Simulation summary

formula; space group; experiment; theory; result
As1 H1 O3; Cm; -; r2SCAN+rVV10; "mass per unit volume 4.32 g/cm³; E_compound − E_competing phases 32 meV per atom; cohesive energy per atom 3.98 eV atom⁻¹"
Ir5 P1 V1; P4/mmm; -; r2SCAN; "mass per unit volume 17.59 g/cm³; E_compound − E_competing phases 39 meV per atom; cohesive energy per atom 6.72 eV atom⁻¹; DOS(E_F) 0.37 per eV per atom"
Cs2 Pb1 Sr1; Fm-3m; -; r2SCAN+rVV10; "mass per unit volume 4.70 g/cm³; E_compound − E_competing phases 449 meV per atom; cohesive energy per atom 1.57 eV atom⁻¹; DOS(E_F) 0.57 per eV per atom"
TiNiBe2; R-3m; -; r2SCAN; net magnetization 0.18 μB per atom
Be4 Hg1 S5; I-4; -; r2SCAN+rVV10; net magnetization 0.00 μB per atom
Fe1 O5 Rb3; I4/mcm; -; r2SCAN; net magnetization 0.33 μB per atom
Pb1 Zr3; Pm-3m; -; PBE; E_f -0.16 eV atom⁻¹
NaGdTiGeO6; Pc; -; r2SCANh; E_f -2.84 eV atom⁻¹
Cs1 F5 O1 W1; I4mm; -; HSE06+D3; "calculated smallest direct band-gap energy E_g,dir 6.04 eV; mass per unit volume 3.12 g/cm³; E_compound − E_competing phases 53 meV per atom"
Ba2 O6 Re1 Ti1; P4/mmm; -; r2SCAN; net magnetization 0.00 μB per atom
Na1 P3 Rh6 Si1; P-6m2; -; r2SCAN; "shear modulus 72 GPa; Young's modulus E 194 GPa"
As1 Mg3 Sb1; P21/m; -; r2SCAN+rVV10; cell volume per atom 23.4 Å³/atom
Cl3 Cs1 Ge1; P212121; Cl3 Cs1 Ge1 (hexagonal): density = 3.15 g/cm³ (298 K); r2SCAN+rVV10; "mass per unit volume 3.32 g/cm³; cohesive energy per atom 3.34 eV atom⁻¹"
RbLi2F3; Pnma; -; DD-r2SCANH with spin-orbit coupling; minimum direct energy gap less the fundamental gap with the dielectric-dependent hybrid DD-r²SCANH 0.00 eV
Mn1 Na1 Se2; Pm; -; r2SCAN+rVV10; net magnetization 0.00 μB per atom
Ti2 Zn1; R3m; -; r2SCAN+D4; cell volume per atom 16.4 Å³/atom